Computed values

a-S82In11Sn7 by r2SCAN+rVV10 (remark: a learned potential made the glass) => harmonic lattice specific heat CV at 500 K 0.506 J/g·K, harmonic lattice specific heat CV at 600 K 0.513 J/g·K
melt-quenched amorphous indium-gallium-zinc-oxygen (14.3 at.% In, 14.3 at.% Ga, 14.3 at.% Zn and 57.1 at.% O), Se_In, mean over sites by HSE06 (remark: this method missed its lab check; a learned potential made the glass) => vertical trap level above the valence band edge for q = +2 → +1 1.67 eV, vertical trap depth below the conduction band edge for q = +2 → +1 1.01 eV, vertical trap level above the valence band edge for q = 0 → +1 0.76 eV, vertical trap depth below the conduction band edge for q = 0 → +1 1.93 eV
a-Al2O3-SiO2-Li2O-SrO (molar ratio 39:41.2:8.1:11.8) by r2SCAN+rVV10 (remark: a learned potential made the glass) => Cahill-Pohl minimum thermal conductivity at 300 K 1.2 W m-1 K-1, high-temperature minimum thermal conductivity (Cahill model) 1.4 W m-1 K-1, longitudinal acoustic (LA) sound velocity vLA 6.22 km/s, S-wave velocity 3.51 km/s
a-Hf16.67O66.67Si16.67, Ge replacing Hf by HSE06 (remark: this method missed its lab check; a learned potential made the glass; only 2 of 6 sites gave a value) => standard deviation of the site distribution of vertical levels for the +1 to 0 transition, referenced to the valence band top 0.09 eV
a-Se57Ge20Si16Sb7 by r2SCAN+rVV10 (remark: a learned potential made the glass) => high-frequency dielectric constant 7.84, static dielectric constant (electronic + ionic) 14.2
a-HfO2-Al2O3 (molar ratio 83.7:16.3) by r2SCAN+rVV10 (remark: a learned potential made the glass) => harmonic lattice specific heat CV at 100 K 0.122 J/g·K, harmonic lattice specific heat CV at 150 K 0.187 J/g·K, harmonic lattice specific heat CV at 200 K 0.241 J/g·K, harmonic lattice specific heat CV at 250 K 0.283 J/g·K, harmonic lattice specific heat CV at 300 K 0.314 J/g·K, harmonic lattice specific heat CV at 400 K 0.355 J/g·K
a-Te37Sb34Ge29 by r2SCAN+rVV10 (remark: a learned potential made the glass) => harmonic lattice specific heat CV at 100 K 0.180 J/g·K, harmonic lattice specific heat CV at 150 K 0.203 J/g·K, harmonic lattice specific heat CV at 200 K 0.213 J/g·K, harmonic lattice specific heat CV at 250 K 0.218 J/g·K, harmonic lattice specific heat CV at 300 K 0.221 J/g·K, harmonic lattice specific heat CV at 400 K 0.224 J/g·K
a-SiO2-B2O3 (molar ratio 75.8:24.2) by r2SCAN+rVV10 (remark: a learned potential made the glass) => site-averaged B Born charge 2.27 e, site-averaged O Born charge -1.59 e, site-averaged Si Born charge 3.25 e